{"compound": "Ni2AuZn", "space_group": "Pmmn, No. 59", "system": "(100) surface plane, 4.2 Å thick layer", "method": "DFT (PBEsol)", "E_surf [J/m²]": 1.6}
{"compound": "TiAuIn2", "space_group": "P4/mmm, No. 123", "system": "Ga_In, 1-in-16 replacement", "method": "SevenNet-l3i5 (machine-learned potential)", "ΔE_sub [eV]": -0.4}
{"compound": "Cs6Li9SBr14", "space_group": "Cm, No. 8", "method": "PBEsol+SOC", "largest atomic spin magnetic moment [μ_B]": 0.427, "largest magnitude of the atomic orbital moment μL [μ_B]": 0.013}
{"compound": "matlockite-type BaFI", "space_group": "P4/nmm", "system": "(100) surface, 4.6 Å film", "method": "SevenNet-0 (machine-learned potential)", "E_surf [J/m²]": 0.2}
{"compound": "awaruite (Ni3Fe)", "system": "Pt_Fe, 1-in-8 replacement", "method": "rMS-RPBEl", "DOS near EF (about ±0.4 eV) [states/eV per atom]": 0.766, "spin polarisation in the vicinity of the Fermi level [%]": -58.91, "net magnetic moment of the simulation cell (spin only) [μ_B]": 38.32, "largest atomic spin magnetic moment [μ_B]": 3.097}
{"compound": "SrPdZnGe2", "space_group": "I-4m2, No. 119", "method": "DFT (PBEsol)", "remark": "without LO-TO splitting", "maximum zone-center phonon frequency (no LO-TO splitting) [cm⁻¹]": 208}
{"compound": "Ba2SrInO", "space_group": "P4/mmm, No. 123", "method": "r2SCAN+SOC", "DOS near EF (about ±0.4 eV) [states/eV per atom]": 0.616}
{"compound": "Zr2NiCu", "space_group": "P21/m, No. 11", "system": "(100) surface plane, 9.9 Å thick layer", "method": "hybrid DFT (HSE06)", "DOS near EF (about ±0.2 eV) [states/eV per atom]": 0.651}
{"compound": "Cu3Pd5Sn3", "space_group": "Cm, No. 8", "method": "PET-OMat-S (machine-learned potential)", "ΔHf [eV per atom]": -0.3}
{"compound": "YMnPt6", "space_group": "P4/mmm", "system": "neutral Pt vacancy (next to 2 Mn, 8 Pt and 2 Y), 32-atom cell, from the pure elements", "method": "SevenNet-0 (machine-learned potential)", "formation energy E_f [eV]": 1.4}
{"compound": "ZrTi2N3", "space_group": "P-62c, No. 190", "method": "DFT (PBEsol)", "net magnetization [μB/atom]": 0.2}
{"compound": "MgAuBiTe3", "space_group": "P21/m, No. 11", "system": "(110) surface plane, 7.8 Å thick layer", "method": "hybrid DFT (HSE06)", "calculated minimum direct band gap [eV]": 1.641}
{"compound": "NaFeO6I", "space_group": "P312, No. 149", "system": "(11-20) surface plane, 10.0 Å thick layer", "method": "DFT (PBEsol)", "net magnetization [μB/atom]": 0.3}
{"compound": "CrGaB2O6", "space_group": "R-3", "system": "substitutional zinc on the boron site, 1 out of 8", "method": "DFT (r2SCAN)", "cell length a [angstrom]": 4.639, "lattice constant c [angstrom]": 14.19, "avg. dopant–NN distance (3 neighbors) [angstrom]": 1.853, "relative variation of the volume per atom [%]": 1.998}
{"compound": "Zr6BiSb", "space_group": "Pm-3, No. 200", "method": "DFT (LDA)", "DOS near EF (about ±0.4 eV) [states/eV per atom]": 1.360}
{"compound": "SrSc2In3", "space_group": "P4/mmm, No. 123", "system": "neutral Sc_Sr, simulation box of 24 atoms", "method": "DFT (r2SCAN)", "average outward breathing displacement of the defect's nearest neighbours [angstrom]": -0.090, "maximum change in position of a host atom [angstrom]": 0.216}
{"compound": "Sr2HfS4", "space_group": "Pbam, No. 55", "method": "hybrid DFT (HSE06)", "calculated largest Eg near the Fermi energy [eV]": 2.436, "calculated energy gap between occupied and unoccupied states [eV]": 2.436}
{"compound": "CrMnFeGa", "space_group": "F-43m", "system": "neutral H interstitial, 32-atom cell", "method": "DFT (LDA)", "DOS near EF (about ±0.4 eV) [states/eV per atom]": 0.994}
{"compound": "zircon gadolinium orthovanadate", "method": "hybrid DFT (HSE06)", "calculated largest Eg near the Fermi energy [eV]": 4.551, "calculated energy gap between occupied and unoccupied states [eV]": 4.551, "largest atomic spin magnetic moment [μ_B]": 6.949}
{"compound": "Sr2ZnO2I2", "space_group": "I4/mmm, No. 139", "system": "nanosheet, 1 layer thick", "method": "HISS+SOC", "effective mass of electrons [m0]": 0.45}
{"compound": "Y5Si3", "space_group": "P63/mcm, No. 193", "method": "AM05", "DOS near EF (about ±0.4 eV) [states/eV per atom]": 0.679}
{"compound": "ZrPd5Ag2", "space_group": "I4/mmm, No. 139", "system": "(100) surface plane, 8.1 Å thick layer", "method": "PET-MAD-S 1.6 (machine-learned potential)", "E_surf [J/m²]": 1.7}
{"compound": "L12 titanium trialuminide", "system": "Fe_Al, 1-in-24 replacement", "method": "DFT (r2SCAN)", "remark": "doubtful", "net magnetic moment of the simulation cell (spin only) [μ_B]": 1.961}
{"compound": "AgCuAl3", "space_group": "P-3m1, No. 164", "system": "(11-20) surface plane, 8.4 Å thick layer", "method": "r2SCAN+SOC", "electron work function [eV]": 4.5}
{"compound": "In2Ga3As3Sb2", "space_group": "Cm, No. 8", "system": "Te_As (site 1 of 3), 1-in-9 replacement", "method": "DFT (LDA)", "remark": "doubtful: it includes the strain energy of another functional's geometry", "ΔE_sub [eV]": 0.2}
{"compound": "Sn2Ge11Si3", "space_group": "Pm, No. 6", "method": "hybrid DFT (HSE06)", "calculated largest Eg near the Fermi energy [eV]": 0.417, "calculated energy gap between occupied and unoccupied states [eV]": 0.417}
{"compound": "Ir4RhAl5", "space_group": "P4/mmm, No. 123", "system": "(110) surface plane, 4.2 Å thick layer", "method": "hybrid DFT (HSE06)", "calculated bandgap energy [eV]": 0.0}
{"compound": "Rb2SiF6", "space_group": "Fm-3m", "system": "(110) surface, 8.9 Å film", "method": "DFT (PBEsol)", "calculated minimum direct band gap [eV]": 6.646}
{"compound": "YbPtGe", "space_group": "Pnma, No. 62", "system": "(001) surface plane, 11.2 Å thick layer", "method": "DFT (r2SCAN)", "E_surf [J/m²]": 1.5}
{"compound": "MgHgZnCdS4", "space_group": "Cm, No. 8", "method": "DFT (PBEsol)", "effective mass of electrons [m0]": 0.13}
{"compound": "Hf2Sn2S7Se", "space_group": "Pm, No. 6", "system": "Bi_Sn (next to 4 S and 2 Se), 1-in-4 replacement", "method": "HSE06+D3(BJ)", "remark": "doubtful", "net magnetic moment of the simulation cell (spin only) [μ_B]": 0.500, "largest atomic spin magnetic moment [μ_B]": 0.082}
{"compound": "Ba2Ir2BGe2", "space_group": "C2/m, No. 12", "system": "(010) surface plane, 6.4 Å thick layer", "method": "hybrid DFT (HSE06)", "remark": "doubtful: it includes the strain energy of another functional's geometry", "E_surf [J/m²]": 1.1}